Calculated properties

crystal & system & method & remark & result \\
\hline
H out-diffusion at the Mo(110) surface & 1.8 H atoms/nm², from its most stable site 2.15 to 4.3 Å deep to that up to 2.15 Å deep, no tunneling & BEEF-vdW + harmonic transition-state theory on rescaled rev-vdW-DF2 geometries and vibrations & - & log₁₀[k(200 °C)/s⁻¹] 9.6; log₁₀[k(300 °C)/s⁻¹] 10.3; log₁₀[k(400 °C)/s⁻¹] 10.8 \\
OH-terminated amorphous HfO$_{2}$ (6.7 OH nm⁻²) & MoF6 adsorbed, 1.19 nm² cell & r2SCAN+rVV10 & includes a rearrangement of the surface; one patch of a glass that a learned potential made & d(Mo_ads–O_surf), shortest 1.74 angstrom; d(F_ads–Hf_surf), shortest 2.13 angstrom; d(F_ads–H_surf), shortest 1.89 angstrom; adsorption-induced elongation of the molecule's longest-stretched Mo-F bond 17 %; sum of the Bader net atomic charges over the adsorbed molecule -0.72 e \\
amorphous InGaZnO4 of low density (5.24 g/cm³) & 24 In atoms, defect-free, quenched sample 8 & LAK on r2SCAN geometries & such values missed their lab check, which had only other elements; a learned potential made the glass & average magnitude of the ¹¹⁵In quadrupole coupling constant C_Q over all In atoms 213 MHz; mean absolute ¹¹⁵In quadrupolar coupling constant C_Q over the 15 sites coordinated by 5 O atoms 215 MHz; mean absolute ¹¹⁵In quadrupolar coupling constant C_Q over the 7 sites coordinated by 6 O atoms 206 MHz \\
decomposition of surface-bound CH into carbon and H adatoms on Ru(10$\bar{1}$1) & - & rev-vdW-DF2 & not checked against measurements & ΔE of reaction with adsorbates at infinite separation -0.12 eV \\
Al(C$_{2}$H$_{5}$)$_{2}$F on the mixed aluminum/iridium-terminated IrAl (110) surface & - & rev-vdW-DF2 & - & shortest Al–Ir bond length between adsorbate and surface 2.46 angstrom; shortest Al_ads–Al_surf distance 2.74 angstrom; shortest C–Ir bond length between adsorbate and surface 2.24 angstrom; shortest F–Al bond length between adsorbate and surface 1.91 angstrom; max. Al-C bond length (adsorbate) 2.46 angstrom; carbon–carbon bond length in the adsorbate 1.53 angstrom \\
OH-terminated amorphous Al$_{2}$O$_{3}$ (7.2 OH nm⁻²) & MoOF4 adsorbed, 1.11 nm² cell, gas at 10 Pa & transition-state theory on ωB97M-V//r2SCAN+rVV10 & not checked against measurements; one patch of a glass that a learned potential made; the reference surface relaxed to a lower form; the slab has a lower form & log10 of the equilibrium fractional coverage by the intact molecule at 250 °C, ignoring reactions 0.0 \\
α-quartz SiO2(0001) with 9.7 F per nm² & recoil ejection of F from the surface, kick along the outward normal to the F atom, which has 1 F-Si bond to the surface and is outermost, 1.44 nm² cell at 0 K & r²SCAN & not checked against measurements & energy cost of removing a neutral fluorine atom with all atomic positions fixed 7.01 eV \\
2,2,6,6-tetramethyl-3,5-heptanedione (enol) adsorbed on Si(100)-(2×1), with one OH and one H on each dimer, and every OH on the same side of the row & coverage 0.42 per nm², intact & r2SCAN+rVV10 & - & deformation energy of the surface 0.07 eV; deformation energy of the adsorbate 0.02 eV; E$_{int}$ between the deformed adsorbate and surface -0.93 eV; adsorption energy contribution from nonlocal vdW correlation -0.45 eV \\
wurtzite AlN with Be on 12.5% of the cation sites and Ti on 12.5% of the cation sites & stress-free, one quasi-random Al36Be6Ti6N48 cell, single domain & DFT-LDA & the same calculation in r2SCAN+rVV10 missed its lab check & d33 14.2 pm/V; d31 -5.0 pm/V; d15 -2.2 pm/V; effective piezoelectric coefficient d33,f of a clamped film along c 9.31 pm/V \\
amorphous Ga2O3 & O atom (bonded to 3 Ga at 1.92 to 1.94 Å), defect-free, quenched sample 1 & HSE06 on r2SCAN geometries & such values missed their lab check; a learned potential made the glass & ¹⁷O NMR quadrupolar coupling parameter C_Q 5.98 MHz \\
a-Si$_{3}$N$_{4}$ with an areal density of 4.3 per nm² for NH$_{2}$ and 4.3 per nm² for NH & reaction [C2H3O2]* + MoO2Cl2 → Cl* + [C2H3O2]MoO2Cl at a full inhibitor layer of acetic acid (bound by AcOH + NH2* → C2H3O2* + NH3; 4.3 per nm²), less one molecule per cell,, 1.16 nm² cell, gas at 10 Pa & transition-state theory on optB88-vdW//r2SCAN+rVV10 & not checked against measurements; from a constrained structure, not a true saddle; its edge-sharing tetrahedra may be unusually reactive; one patch of a glass that a learned potential made; the slab has a lower form; with estimated vibrations & log10 of the site-normalized net reaction rate in s⁻¹ at 250 °C, with competing channels neglected -6.0; log10 of the site-normalized net reaction rate in s⁻¹ at 400 °C, with competing channels neglected -4.8; log10 of the site-normalized net reaction rate in s⁻¹ at 550 °C, with competing channels neglected -4.0 \\
substitutional Hf at a top-layer Si site of the Si-terminated IrSi(011) surface & axes b < a < c & RPBE on rescaled rev-vdW-DF2 geometries & the same calculation in rev-vdW-DF2 missed its lab check on pure metals; reference state: a whole plane shifted sideways, so it may depend on the slab's size & segregation energy relative to the equivalent site 4.5 Å below the surface (negative if this site is favored) -0.29 eV \\
gas-phase dissociation PH2(SMe)⁺ → PH(SMe)⁺ + H & - & ωB97M-V//ωB97X-D3(BJ) & not checked against measurements & ΔE$_{diss}$(0 K) 2.12 eV \\
gas-phase reaction ScCp3 → ScCp2 + Cp & - & CCSD(T)//PBE0-D3(BJ) & not checked against measurements & ΔH_298K of reaction 317.0 kJ mol⁻¹ \\
hydrogenated amorphous silicon carbonitride (SiCN:H) with 39% H (modelled as Si36N22C28H54) & reaction Si-C + CH3OH → Si-OCH3 + H-C of one molecule with one Si-C bond, at one 1.96 Å bond picked for a low transition state, with the attacked Si bonded to 1 N and 3 C, and the leaving C to 1 H and 3 Si at angles of 102°, 111° and 121° to the bond & rev-vdW-DF2 on r2SCAN+rVV10 geometries & not checked against measurements; the glass is a bond-switching model & energy of the unreacted molecule adjacent to the bond vs. the isolated molecule and guest-free glass -0.17 eV \\
transition state of the gas-phase protolysis Ti(N(CH3)2)4 + N2H4 → Ti(N(CH3)2)3(NH2NH) + HN(CH3)2 & singlet path & ωB97X-D3(BJ) & - & absolute frequency of the imaginary mode 1082 1/cm; Hirshfeld charge of the first reactant fragment -0.14 e \\